Sn3NbOF11 (P1) by HSE06 -> calculated band gap Eg 4.27 eV
Ag15CuNbP15N32 (#1) by r2SCANh -> calculated band gap Eg 2.80 eV
LiCuSiS3 (#9) by HSE06 -> calculated band gap Eg 3.06 eV
Hf4NbC4N (Cm) by PBEsol -> calculated band gap Eg 0.00 eV
In2SeS2 (#109) by HSEsol -> calculated band gap Eg 2.68 eV
CaSnI4 (P2/m) by DD-r2SCANH with spin-orbit coupling -> calculated band gap Eg 3.60 eV
Ca5Ga6O14 (#36) by HSE06 -> calculated band gap Eg 4.91 eV
CaAlCrO4 (#2) by HSE06 -> calculated band gap Eg 5.29 eV
CdBe4Te5 (#5) by DD-RSH-CAM with spin-orbit coupling -> calculated band gap Eg 2.63 eV
Pb5Hf4ZrO15 (#161) by HSE06 -> calculated band gap Eg 4.09 eV
In2Al3P5 (Cmc21) by r2SCAN -> calculated band gap Eg 2.06 eV
In6Sb2As3P (#1) by HSE06 -> calculated band gap Eg 0.57 eV